NiAl2, (001) slab, about 12 Å thick ({001} on the underlying tetragonal axes), with Sn for the outermost Al by PBE => average nearest-neighbor distance 2.605 Å, height difference Δz between the highest and lowest atoms 11.60 Å, shortest interatomic distance between a substituted site and the remainder of the film 2.929 Å